Simulation summary

With HSE06 on r2SCAN+rVV10 geometries, we obtain for an NbOI2-type monolayer of NbOCl2 (at +2% strain along the halogen-bridged axis with the other axis held, in a form with no polar shift, on the polar form's lattice) (remark: not checked against measurements) an energy relative to the polar form of 73.29 meV per 8-atom cell.
With r2SCAN meta-GGA, we obtain for monolayer NbOBr2 in the NbOI2 structure (biaxially strained by +1%, polar distortion removed, polar-phase cell retained) (remark: not checked against measurements) an energy relative to the polar form of 104.97 meV per 8-atom cell.
With HSE06 on r2SCAN+rVV10 geometries, we obtain for a one-monolayer-thick NbOI2 nanosheet adopting the NbOI2 structure type (in a form with no polar shift, on the polar form's lattice) (remark: not checked against measurements) an energy relative to the polar form of 57.17 meV per 8-atom cell.